DFT results

orthorhombic silicon(IV) sulfide (space group Pnma, no. 62) was studied in HSEsol, where its formation energy equals -0.69 eV/atom. When SiS2 (Ibam) is measured, the formation enthalpy is -250.6 kJ/mol (298 K).
Within r2SCAN, Sr3Fe2TiO9 (space group P4/mmm) is found to have a formation energy of -2.67 eV/atom.
Within r2SCAN, tetragonal manganese nickel platinum antimonide (Mn2NiPtSb2) (space group P-4m2, no. 115) is found to have a formation energy of -0.48 eV/atom.
KOsO3 (space group P63/mmc) was studied in r2SCAN, where its formation energy equals -1.46 eV/atom.
Within PBE, La4Y3Pd3 (space group P63mc) is found to have a formation energy of -0.52 eV/atom.
Within r2SCAN, orthorhombic tungsten ruthenium boride (W2RuB2) (space group Immm, no. 71) is found to have a formation energy of -0.30 eV/atom.
trigonal potassium silver palladium fluoride (KAgPdF6) (space group P312, no. 149) was studied in r²SCAN+rVV10, where its formation energy equals -1.85 eV/atom.
hexagonal Ba5Ta2O9Cl2 (space group P63/mmc, no. 194) was studied in r2SCAN, where its formation energy equals -3.21 eV/atom.
Within PBE, triclinic manganese sulfide (Mn3S16) (space group P-1, no. 2) is found to have a formation energy of -0.21 eV/atom.
YNiGe2 (space group Immm) was studied in r2SCAN, where its formation energy equals -0.73 eV/atom.
orthorhombic cesium lithium iodide (Cs2Li3I5) (space group Immm, no. 71) was studied in r²SCAN+rVV10, where its formation energy equals -1.47 eV/atom.
Within r2SCAN, orthorhombic barium strontium manganese arsenide (BaSrMn2As4) (space group Pmn21, no. 31) is found to have a formation energy of -0.95 eV/atom.
cubic Cu3Sb4O6F6 (space group I23, no. 197) was studied in PBE, where its formation energy equals -1.42 eV/atom.
orthorhombic calcium aluminum boride (CaAlB3) (space group Pnma, no. 62) was studied in PBE, where its formation energy equals -0.17 eV/atom.
Within PBE, monoclinic Na2BeGeO4 (space group Pc, no. 7) is found to have a formation energy of -2.00 eV/atom.
orthorhombic intermetallic CePtIn4 (space group Cmcm, no. 63) was studied in r2SCAN, where its formation energy equals -0.66 eV/atom.